| Crystal | Space group | Theory | E_form [eV atom⁻¹] |
|---|---|---|---|
| Eu2IBrF2 | P4mm, no. 99 | BEEF-vdW | -2.95 |